Computed values

hybrid DFT (HSE06) predicts that K2LaIO6 (space group #225) has a calculated energy gap of 4.3 eV.

hybrid DFT (HSE06) gives Tl2CaF8 (space group C2/m) a calculated energy gap of 4.8 eV.